First-principles data

With LDA, we obtain for TaWGe2Si2 (space group Cm) (remark: doubtful: it includes the strain energy of another functional's geometry) an E_f of -0.3 eV per atom.

Calculations on Ta2SnSe6 (space group C2/m) with LDA (remark: doubtful: it includes the strain energy of another functional's geometry) yield an E_f of -0.6 eV per atom.

With SCAN, we obtain for Sc2InY3Al6N12 (space group P31m) (remark: doubtful: it includes the strain energy of another functional's geometry) an E_f of -1.4 eV per atom.

With r²SCAN+SOC, we obtain for a freestanding sheet of ordered Zr0.5Ti0.5Te2 (remark: doubtful: it includes the strain energy of another functional's geometry) an E_f of -0.9 eV per atom.

Calculations on ordered InTe0.5Se0.5 (space group R3m) with r²SCAN+D3(BJ) (remark: doubtful: it includes the strain energy of another functional's geometry) yield an E_f of -0.5 eV per atom.

With PBE+D3(BJ), we obtain for Cd2ZnTe3 (space group I-4m2) (remark: doubtful: it includes the strain energy of another functional's geometry) an E_f of -0.3 eV per atom.

Calculations on Cs2Pb2Cl3I2Br (space group Pmmm) with GGA-PBEsol yield an E_f of -1.4 eV per atom.

Calculations on Ba3Mg2ZnB3O9F3 (space group R3) with GGA-PBE yield an E_f of -2.8 eV per atom.

With r²SCAN, we obtain for ScCuS2 (space group P3m1) (remark: doubtful: it includes the strain energy of another functional's geometry) an E_f of -1.5 eV per atom.

Calculations on ScAlSe3 (space group P3m1) with LDA yield an E_f of -1.3 eV per atom.

With GGA-PBEsol, we obtain for hexagonal PtSn an E_f of -0.6 eV per atom. When it is measured, the formation enthalpy is -117 kJ/mol, or -0.607 eV/atom (NiAs type, 298 K).

With rSCAN, we obtain for rock salt indium(III) phosphide (space group Fm-3m) (remark: doubtful: it includes the strain energy of another functional's geometry) an E_f of -0.1 eV per atom. When InP (F-43m) is measured, the formation enthalpy is -0.46 eV/atom (298 K).

With SevenNet-l3i5 (machine-learned potential), we obtain for ordered PbZr0.5Ti0.5O3 (space group Pmm2) an E_f of -2.4 eV per atom.

Calculations on ordered YScAl0.5Ga0.5N3 (space group C2) with PET-OMat-S+D3(BJ) (machine-learned potential) yield an E_f of -1.5 eV per atom.

With PET-OMAD-S (machine-learned potential), we obtain for Al2B3N5 (space group Imm2) an E_f of -1.2 eV per atom.

Calculations on ReMo3S5Se3 (space group Pm) with BLYP (remark: doubtful: it includes the strain energy of another functional's geometry) yield an E_f of -0.5 eV per atom.

Calculations on cesium hexaiodostannate(IV) (Cs2SnI6) (space group Fm-3m) with PET-OMat-S (machine-learned potential) yield an E_f of -1.1 eV per atom.

Calculations on Sc2Ga4YAlN8 (space group I-4m2) with PET-MAD-S 1.6 (machine-learned potential) yield an E_f of -1.1 eV per atom.

With PBE+D3(BJ), we obtain for a freestanding sheet of indium monosulfide (InS) (space group P63/mmc) (1 monolayer) an E_f of -0.5 eV per atom.

Calculations on pyrochlore yttrium hafnate (space group Fd-3m) with GGA-PBE yield an E_f of -3.6 eV per atom.

Calculations on MnCrFe8B4Si2 (space group I4/m) with PET-OMat-S (machine-learned potential) yield an E_f of -0.4 eV per atom.

With PW91, we obtain for K4ZnPAs (space group R3m) (remark: doubtful: it includes the strain energy of another functional's geometry) an E_f of -0.5 eV per atom.

With optB88-vdW, we obtain for WMo2S3Se3 (space group Cm) (remark: doubtful: it includes the strain energy of another functional's geometry) an E_f of -0.8 eV per atom.

Calculations on ordered AlSb0.25As0.75 (space group P-43m) with PET-MAD-S 1.6 (machine-learned potential) yield an E_f of -0.5 eV per atom.

With PET-OMat-S (machine-learned potential), we obtain for InGaSc2Al2N6 (space group Cm) an E_f of -1.1 eV per atom.

With GGA-PBE, we obtain for CoNiSi4 (space group R-3m) (remark: doubtful: it includes the strain energy of another functional's geometry) an E_f of -0.4 eV per atom.

With MACE-MPA-0+D3(BJ) (machine-learned potential), we obtain for Al3GaO6 (space group R3) an E_f of -3.0 eV per atom.

With r²SCAN, we obtain for BiSbTe3 (space group R3m) (remark: doubtful: it includes the strain energy of another functional's geometry) an E_f of -0.2 eV per atom.

Calculations on Pb3Zr2TiO9 (space group P3m1) with GGA-PBE yield an E_f of -2.4 eV per atom.

Calculations on ordered Hg0.6Zn0.4Se0.4Te0.6 (space group R3m) with r²SCAN+D3(BJ)-ATM (remark: doubtful: it includes the strain energy of another functional's geometry) yield an E_f of -0.3 eV per atom.

Calculations on magnesium germanium nitride (MgGeN2) (space group P3m1) with r²SCAN yield an E_f of -0.5 eV per atom.

With RPBE+D3, we obtain for wurtzite aluminum arsenide (space group P63mc) (remark: doubtful: it includes the strain energy of another functional's geometry) an E_f of -0.5 eV per atom. Experimentally, AlAs (cubic, F-43m) has a formation enthalpy of -116.3 kJ/mol (298 K).